orthorhombic Ta3CN2 [Amm2], under uniaxial strain of +0.8% in the [100] direction by PET-OMat-S (machine-learned potential) -> energy relative to the unstrained cell 1.348 meV/atom, uniaxial stress, positive in tension 4.535 GPa
tetragonal KVAs [P4/nmm] by PBEsol -> density of states within about 0.2 eV of the Fermi level 0.855 states/eV per atom
triclinic Ag5MnF8 [P-1] by PBE+U -> largest spin moment on one atom 3.880 μB
hexagonal ZrCo6Ge3Si3 [P-6m2], under uniaxial strain of +1.6% in the [1-100] direction by LAK -> density of states within about 0.4 eV of the Fermi level 0.503 states/eV per atom